Calculated properties

compound & symmetry & method & remark & heat of formation [eV/atom] \\
\hline
Ga₂MgTe₄ & R3̄m, no. 166 & HSE06+D3(BJ) & - & -0.5 \\
Zn₆NiIrBa₂ & R3̄m, no. 166 & PET-OMat-S (machine-learned potential) & - & -0.3 \\
Au₉Ti & C2/m, no. 12 & DFT-PBEsol & - & -0.1 \\
Zn₂CdPbSe₄ & I4̄, no. 82 & vdW-DF2 & doubtful: it includes the strain energy of another functional's geometry & -0.6 \\
NiPt₄Fe₄ & I4/mmm, no. 139 & DFT-r2SCAN & - & -0.2 \\
Al₄Au₃AgS₂Te₆ & P1, no. 1 & vdW-DF-cx & doubtful: it includes the strain energy of another functional's geometry & -0.3 \\
NbTiSi & Ima2, no. 46 & RPA@r2SCAN & - & -0.6 \\
U₃HfN₄ & Pm3̄m, no. 221 & MACE-MPA-0 (machine-learned potential) & - & -1.5 \\